{"compound": "single Al adatom on suspended single-layer 1H-MoS2 containing one S vacancy in its upper face, at 6% biaxial tension", "method": "RPBE on r2SCAN+rVV10 geometries", "remark": "not checked against measurements; from below, a trap on the path costs more to leave; assumes that the spin changes freely", "out-of-plane diffusion barrier across the sheet from the top side, from the landing site [eV]": 2.56, "activation energy for passing through the sheet from below, starting from the landing site [eV]": 1.59}
{"compound": "isolated Bi atom on a suspended pristine 1T-HfSe2 monolayer", "method": "rev-vdW-DF2 on r2SCAN+rVV10 geometries", "remark": "not checked against measurements; may not be converged; assumes that the spin changes freely", "barrier to cross the sheet from its landing position [eV]": 2.55}
{"compound": "isolated Al atom on a suspended pristine 1T-PtS2 monolayer", "method": "r2SCAN+rVV10", "remark": "not checked against measurements; a trap on the path costs more to leave", "barrier to cross the sheet from its landing position [eV]": 0.09}
{"compound": "one W atom on a free-standing 1H-MoS2 sheet with a MoS3 vacancy complex cut from the top side, three S neighbours of the missing Mo being absent", "method": "rev-vdW-DF2 on r2SCAN+rVV10 geometries", "remark": "not checked against measurements; leaving the opening costs more", "out-of-plane diffusion barrier across the sheet from the top side, from the landing site [eV]": 0.09, "activation energy for passing through the sheet from below, starting from the landing site [eV]": 0.45}
{"compound": "one Mo atom on free-standing graphene with a Stone-Wales defect", "method": "RPBE on r2SCAN+rVV10 geometries", "remark": "not checked against measurements; assumes that the spin changes freely", "barrier to cross the sheet from its landing position [eV]": 2.76}
{"compound": "single K atom on freestanding 1T-SnS2 monolayer with two S vacancies at nearest sites on opposite faces", "method": "r2SCAN+rVV10", "remark": "not checked against measurements; the highest hop lies on one face, not in the crossing", "barrier to cross the sheet from its landing position [eV]": 1.48}
{"compound": "Cs adatom on porous free-standing graphene lacking one six-atom ring, the 6 dangling-bond edge atoms each capped by one F", "method": "HSE06+rVV10 on r2SCAN+rVV10 geometries", "remark": "not checked against measurements", "barrier to cross the sheet from its landing position [eV]": 3.54}
{"compound": "Fe adatom on free-standing O-doped 1H-TaS2 monolayer (one upper-face S replaced by O)", "method": "r2SCAN+rVV10 on rev-vdW-DF2 geometries", "remark": "not checked against measurements; the path crosses beside the opening; assumes that the spin changes freely; noisy, as this method makes the sheet falsely magnetic", "out-of-plane diffusion barrier across the sheet from the top side, from the landing site [eV]": 2.69, "activation energy for passing through the sheet from below, starting from the landing site [eV]": 2.82, "activation energy for penetration of the sheet from its lowest-energy site [eV]": 2.27}
{"compound": "Mn/h-BN free-standing monolayer with a pentagon-heptagon grain boundary, tilt angle 21.8°, homoelemental B-B bonds (one Mn atom)", "method": "r2SCAN+rVV10", "remark": "not checked against measurements; assumes that the spin changes freely", "out-of-plane diffusion barrier across the sheet from the top side, from the landing site [eV]": 2.53, "activation energy for passing through the sheet from below, starting from the landing site [eV]": 2.48}
{"compound": "single Cu adatom on freestanding graphene with a divacancy passivated by 4 H atoms, one per edge atom", "method": "HSE06+rVV10 on r2SCAN+rVV10 geometries", "remark": "not checked against measurements", "barrier to cross the sheet from its landing position [eV]": 1.22}
{"compound": "Fe adatom on porous free-standing graphene lacking one six-atom ring, the 6 dangling-bond edge atoms each capped by one F", "method": "rev-vdW-DF2 on r2SCAN+rVV10 geometries", "remark": "not checked against measurements; a trap on the path costs more to leave; assumes that the spin changes freely", "barrier to cross the sheet from its landing position [eV]": 0.46}
{"compound": "one Hf atom on free-standing monolayer 1H-MoS2 with one S vacancy in the upper face", "method": "rev-vdW-DF2 on r2SCAN+rVV10 geometries", "remark": "not checked against measurements; from below, a trap on the path costs more to leave", "out-of-plane diffusion barrier across the sheet from the top side, from the landing site [eV]": 4.99, "activation energy for passing through the sheet from below, starting from the landing site [eV]": 1.51}
{"compound": "one Sb atom on free-standing graphene with a single C vacancy whose 3 rim atoms are replaced by N", "method": "rev-vdW-DF2 on r2SCAN+rVV10 geometries", "remark": "not checked against measurements; assumes that the spin changes freely", "barrier to cross the sheet from its landing position [eV]": 4.53}
{"compound": "single Sn atom on suspended 1H-MoS2 monolayer with a 21.8° 5-7 tilt grain boundary having S-S bonds", "method": "HSE06+rVV10 on r2SCAN+rVV10 geometries", "remark": "not checked against measurements; the top is a crossing of two electronic states; assumes that the spin changes freely", "barrier to cross the sheet from its landing position [eV]": 1.62}
{"compound": "one Cr atom on free-standing monolayer h-BN with a divacancy", "method": "rev-vdW-DF2 on r2SCAN+rVV10 geometries", "remark": "not checked against measurements; leaving the opening costs more", "barrier to cross the sheet from its landing position [eV]": 0.16}
{"compound": "one Fe atom on suspended single-layer 1H-MoTe2 with two vertically aligned Te vacancies, one per face", "method": "r2SCAN+rVV10", "remark": "not checked against measurements; leaving the opening costs more", "barrier to cross the sheet from its landing position [eV]": 0.80}
{"compound": "Ni adatom on free-standing 1L 1H-WS2 with a WS6 nanopore (one W and all six S bonded to it absent)", "method": "r2SCAN+rVV10", "remark": "not checked against measurements; the empty opening is metastable; the atom falls into the opening, which then holds it; leaving the opening costs more", "barrier to cross the sheet from its landing position [eV]": 0.00}
{"compound": "isolated H atom on suspended pristine monolayer h-BN", "method": "HSE06-D3(BJ) on r2SCAN+rVV10 geometries", "remark": "r2SCAN+rVV10 missed the one such barrier measured; bonds of the sheet break open; the atom probably desorbs more easily than it passes; partly strain, at r2SCAN+rVV10's lattice constant", "Ea for sheet penetration from the landing site [eV]": 3.21}
{"compound": "single Pt atom on a pristine graphene monolayer without a substrate", "method": "RPBE on r2SCAN+rVV10 geometries", "remark": "not checked against measurements", "barrier to cross the sheet from its landing position [eV]": 8.42}
{"compound": "one Sb atom on free-standing monolayer 1H-NbS2 with two S vacancies, one in each face and as close as they can be", "method": "RPBE on rev-vdW-DF2 geometries", "remark": "not checked against measurements", "barrier to cross the sheet from its landing position [eV]": 1.49}
{"compound": "one Pt atom on free-standing monolayer 1H-NbS2 with one S vacancy in the upper face", "method": "RPBE on rev-vdW-DF2 geometries", "remark": "not checked against measurements; from below, a trap on the path costs more to leave", "out-of-plane diffusion barrier across the sheet from the top side, from the landing site [eV]": 2.16, "activation energy for passing through the sheet from below, starting from the landing site [eV]": 0.93}
{"compound": "isolated Mg atom on a suspended pristine 1T-ZrS2 monolayer", "method": "RPBE on r2SCAN+rVV10 geometries", "remark": "not checked against measurements; may not be converged", "barrier to cross the sheet from its landing position [eV]": 3.13}
{"compound": "one Li atom on suspended single-layer 1H-WS2 with two vertically aligned S vacancies, one per face", "method": "rev-vdW-DF2 on r2SCAN+rVV10 geometries", "remark": "not checked against measurements; the path crosses beside the opening", "barrier to cross the sheet from its landing position [eV]": 4.98}
{"compound": "one Ta atom on free-standing pristine monolayer 1H-WSe2", "method": "RPBE on r2SCAN+rVV10 geometries", "remark": "not checked against measurements; a trap on the path costs more to leave; the highest hop lies on one face, not in the crossing; assumes that the spin changes freely", "barrier to cross the sheet from its landing position [eV]": 0.36}